Calculated properties

Within r2SCAN meta-GGA, rhombohedral MnHgTe2 (manganese mercury telluride) (space group R-3m, No. 166) (parallel spins) is found to have a cell volume per atom of 26.9 Å³ per atom.